Calculated properties

HSE06 predicts that In5PAs4 in I-4m2, tetragonal ((001)-plane biaxial strain: -1.2%) (remark: doubtful: the k-mesh, or the interpolation on it, may be too coarse) has a computed band gap of 0.61 eV. optB88-vdW predicts that TaSnSSe3 in P3m1 has a volume per atom of 23.8 A^3/atom.